DFT results

a freestanding (-111)-oriented monoclinic Hf0.5Zr0.5O2 (P21/c) thin film with a thickness of 6 cation layers (Hf and Zr in alternate planes, bare, doped with 2 Sm for Hf and 1 O vacancy per 44 Å² cell, dopants in the second cation layer) was studied in PBEsol on r²SCAN+rVV10 geometries (remark: the same calculation in r2SCAN+rVV10 missed its lab check; includes a move of the O vacancy to the surface), where its ΔE_seg from the slab center, negative if favorable equals -0.499 eV per Sm.